Q: What does DFT (PBEsol) give for Bi1 K1 S1 Te1 in P2$_{1}$/m, #11?
A: The energy relative to the R3m order with 33% unlike pairs is 11.21 meV/atom.

Task: estimate the optPBE-vdW result for RuGe in C2/m (+2% uniaxial strain along [001], other dimensions held).
Answer: density of states within about 0.2 eV of the Fermi level 0.747 states/eV per atom

Task: estimate the DFT (PBEsol) result for Pt5 Sb1 Sc1 in P4/mmm, #123 (under uniaxial strain of +1.2% in the [100] direction).
Answer: density of states within about 0.2 eV of the Fermi level 0.159 states/eV per atom, energy relative to the unstrained cell 1.222 meV/atom and uniaxial stress, positive in tension 1.999 GPa

Task: estimate the HSE06+D3(BJ) result for C$_{20}$H$_{8}$S$_{2}$ in P2$_{1}$/c, #14 (at 4.5 gigapascals).
Answer: computed smallest direct gap 2.510 eV

Q: What does MACE-MPA-0 (machine-learned potential) give for B6 Ca1 O12 Pb2 in R$\bar{3}$, #148?
A: The volume is 12 Å³ per atom.

Task: estimate the PET-OMat-S (machine-learned potential) result for Fe5 Hf4 Y1 in P4/mmm, #123.
Answer: lowest optical phonon at the zone centre (negative if imaginary) 41.31 cm⁻¹

Task: estimate the TM result for Al1 Ga1 S2 Te1 in Pmm2, #25.
Answer: computed smallest direct gap 2.580 eV

Task: estimate the HSEsol result for β-O (under biaxial strain of -2% in the (0001) plane).
Answer: net magnetic moment 1.0 μB per atom

Task: estimate the DFT (r2SCAN) result for As4 S1 Sc6 Te1 in C2/m, #12 (under uniaxial strain of -2% in the [001] direction).
Answer: longest distance from As to its first shell of neighbours 2.744 Å and mean transverse strain 0.506 %

Q: What does DFT (r2SCAN) give for Au2 Ba3 P4 Zn2 in P$\bar{3}$m1, #164 (under biaxial strain of -1% in the (0001) plane)?
A: The density of states within about 0.4 eV of the Fermi level is 0.162 states/eV per atom and the mean in-plane stress, positive in tension is -1.331 GPa.

Task: estimate the PET-OMAD-S (machine-learned potential) result for InAlNSb in Pmc21 (remark: without LO-TO splitting).
Answer: highest zone-center phonon frequency 748 cm⁻¹

Q: What does DFT (PBEsol) give for As1 Ga1 H1 Rb1 in P6$_{3}$mc, #186?
A: The volume is 23 Å³ per atom.

Q: What does DSH give for C2 N4 Si1 in Pn$\bar{3}$m, #224 (under biaxial strain of +3% in the (001) plane) (remark: doubtful: the step to a band edge, which was taken from another method's bands, may not hold here)?
A: The computed band gap is 7.5 eV.

Task: estimate the HSEsol result for C2 Cr1 Hf4 N3 in I4mm, #107 (remark: not the ground state).
Answer: net magnetic moment 0.3 μB per atom

Task: estimate the vdW-DF3-opt2 result for C$_{18}$H$_{8}$N$_{4}$O$_{2}$ in C2/m, #12 (at 1 gigapascals).
Answer: hole mass (harmonic mean over directions) 1.724 m_e

Task: estimate the PBEsol+SOC result for Ni3 Sb4 Sr2 in P$\bar{4}$m2, #115.
Answer: density of states within about 0.2 eV of the Fermi level 0.499 states/eV per atom

Q: What does PET-MAD-S 1.6 (machine-learned potential) give for LaIrAg in Imma?
A: The formation energy is -0.4 eV per atom.

Q: What does mBEEF give for Au1 Cu3 Pd6 in C2, #5?
A: The computed band gap is 0.0 eV.

Q: What does r2SCAN50 give for Cl1 In1 Se1 in Pmmn, #59?
A: The onset of strong absorption (10 per μm) is 5.469 eV, the reflectance at 589 nm is 13.49 %, the refractive index at 589 nm is 2.161, the extinction coefficient at 589 nm is 0.000, the refractive index at 193 nm is 3.208 and the extinction coefficient at 193 nm is 0.978.

Task: estimate the DFT (PBEsol) result for Fe1 Ir4 Mg3 in P4/mmm, #123.
Answer: net magnetic moment 0.4 μB per atom

Q: What does MACE-MPA-0 (machine-learned potential) give for Rb1 S2 Sc1 in P6$_{3}$/mmc, #194?
A: The formation energy is -1.7 eV per atom.

Task: estimate the PET-OMAD-S (machine-learned potential) result for As2 Ga2 In1 Sb1 in P3m1, #156 (remark: without LO-TO splitting).
Answer: highest zone-center phonon frequency 248 cm⁻¹

Q: What does DFT (r2SCAN) give for As1 In3 P1 Sb1 in Pm, #6?
A: The lattice constant a is 7.595 Å, the lattice constant b is 4.371 Å, the lattice constant c is 10.72 Å, the density is 5.338 g/cm³, the mean distance to the nearest neighbour is 2.629 Å and the β of the conventional cell is 90.06 °.

Q: What does PET-OMat-S (machine-learned potential) give for Co7 Pt1 in Fm$\bar{3}$m, #225 (under biaxial strain of +2% in the (001) plane)?
A: The energy relative to the unstrained cell is 6.265 meV/atom and the mean in-plane stress, positive in tension is 4.151 GPa.